When Mg₄RuRhIrAu (#10) is calculated with optB88-vdW (remark: doubtful: it includes the strain energy of another functional's geometry), the mixing enthalpy with respect to R3̄m Mg₄Rh₂IrAu and R3̄m Mg₄Ru₂IrAu is 2.471 meV atom⁻¹.